Computed values

According to r²SCAN, the (21-30) face of hexagonal zinc(II) oxide (No. 186) (top layer ZnO (out of Zn3O3), then Zn2O2 (out of Zn3O3) and Zn2O2, from the bulk band edges) has a valence band maximum below the vacuum level of 6.09 eV. In the lab, ZnO (zincite, P63mc) shows an ionisation energy of 7.8 eV (film, nanostructure, nanocrystalline coating, surface not cleaned in vacuum, XPS valence band edge). At the r2SCAN with HSE06 band edges level, Sr(i) in orthorhombic strontium thioaluminate (No. 70) (remark: further charges may be stable) shows a no. of unpaired electrons for defect charge +2 of 0.00 and a no. of unpaired electrons for defect charge +1 of 1. At the HSE06 level, O vacancy in LaGeBO5 (P31) (site 3a at 0.01 0.06 0.11) (remark: further charges may be stable) shows a (2+/0) thermodynamic transition level above the valence band edge of 4.22 eV and a (2+/0) thermodynamic transition level below the conduction band edge of 1.88 eV. At the r2SCAN with HSE06 band edges level, Zn vacancy in Sr2ZnN2 (I4/mmm) (in the growth that favours it most) shows an E_form (EF at midgap) of 1.19 eV. At the r2SCAN with HSE06 band edges level, Co on Sc's site in CaSc2S4 (Pnma) (site 4c at 0.09 0.25 0.9) shows a zero-phonon line for electron capture in charge state +1 of 2.08 eV, a lattice relaxation energy for electron capture by the +1 charge state of 0.33 eV, a mean phonon energy ħω for electron capture at q = +1 of 36 meV, a lower-bound estimate of the Huang–Rhys parameter S for electron trapping in charge state +1 of 9.2, a classical electron capture barrier ΔEb (initial charge +1) of 2.33 eV and an Eem (radiative e⁻ capture, initial charge +1) of 1.75 eV. At the r2SCAN with HSE06 band edges level, Si(Zr) in t-zirconium oxide shows a (4+/3+) thermodynamic transition level above the valence band edge of 1.04 eV and a (4+/3+) thermodynamic transition level below the conduction band edge of 4.67 eV. At the HSE06 level, V(Ga) in orthorhombic indium gallium nitride InGa2N3 (No. 36) (remark: further charges may be stable) shows a (3+/2+) thermodynamic transition level above the valence band edge of 0.62 eV, a (3+/2+) thermodynamic transition level below the conduction band edge of 1.54 eV, a (2+/+) thermodynamic transition level above the valence band edge of 1.12 eV, a (2+/+) thermodynamic transition level below the conduction band edge of 1.04 eV, a (+/-) thermodynamic transition level above the valence band edge of 1.54 eV and a (+/-) thermodynamic transition level below the conduction band edge of 0.63 eV. At the r2SCAN with HSE06 band edges level, Li on Mg's site in BaSrMgSi2O7 (P21) (in the growth that favours it most) (remark: further charges may be stable) shows a ΔEf(q = 0) with the Fermi energy at the VBM of 1.56 eV and a ΔEf(q = -1) with the Fermi energy at the VBM of 3.45 eV. At the r2SCAN+rVV10 level, the (110) face of triclinic C10H10N8Ni (No. 2) (top layer H, then half a layer of C6H4N6, C, HN, C, H, Ni, H, N, CHN, H, CH, C3HN2, C3HN2, CH, H, CHN, N, H, Ni, H, C, HN, C, H, C6H4N6, H, C and N) shows an E − E_VBM of occupied surface states of 0.35 eV, an E_CBM − ESS (lowest unoccupied surface state) of 0.26 eV and a direction-averaged surface stress (tensile positive) of 0.1 N/m. At the HSE06 on a learned potential's paths level, Ag vacancy hopping in orthorhombic Ag3N5O6 (No. 36) (ion charge: 1, path: the easiest) shows a migration energy ΔEm of 0.29 eV. At the r2SCAN+U level, the (010) face of steedeite (Mn2NaH2Si3BO11) (top layer O, then 2 O) shows an E_CBM − ESS (lowest unoccupied surface state) of 0.30 eV and a direction-averaged surface stress (tensile positive) of 1.0 N/m. At the r2SCAN+rVV10 with HSE06 band edges level, V(S) in orthorhombic ordered ZrSe1.5S0.5 (No. 31) (optimal growth conditions for forming the defect) (remark: further charges may be stable) shows an E_form (EF at midgap) of 1.62 eV. At the r2SCAN+rVV10 with HSE06 band edges level, Cl on O's site in Bi3B5O12 (Pnma) (site 4c at 0.34 0.25 0.15) shows a zero-phonon energy for hole capture at a centre of charge 0 of 3.51 eV, a relaxation energy E_rel (hole capture, initial charge 0) of 1.36 eV, a mean phonon energy ħω for hole capture at q = 0 of 52 meV, a classical NMP hole-capture barrier (initial charge state 0) of 0.85 eV, a vertical emission energy for radiative hole capture by the 0 state of 2.15 eV and a full width at half maximum of the emission band at 300 K for hole capture at charge 0 of 0.72 eV. At the r²SCAN level, the (001) face of tetragonal calcium cobalt nitride CaCoN (No. 131) (top layer half a layer of Ca, then CoN) (remark: The ionisation energy lies outside the usual range, so it may be wrong) shows a γ_surf of 1.37 J m⁻². According to r²SCAN, the (001) face of tetragonal intermetallic FeNi2Rh (No. 123) (top layer FeRh, then 2 Ni) has a WF of 5.04 eV. According to r2SCAN with HSE06 band edges, V(S) in monoclinic Sr2SiS4 (No. 11) (Wyckoff position 4f (0.01, 0.5, 0.74), growth conditions most favorable for the defect) (remark: further charges may be stable; By its imaginary polar vibration the perfect crystal would distort at 0 K, and these numbers are for the undistorted form) has a ΔEf(q = +2) with the Fermi energy at the VBM of -2.11 eV, a ΔEf(q = +1) with the Fermi energy at the VBM of -0.10 eV and a ΔEf(q = 0) with the Fermi energy at the VBM of 1.51 eV.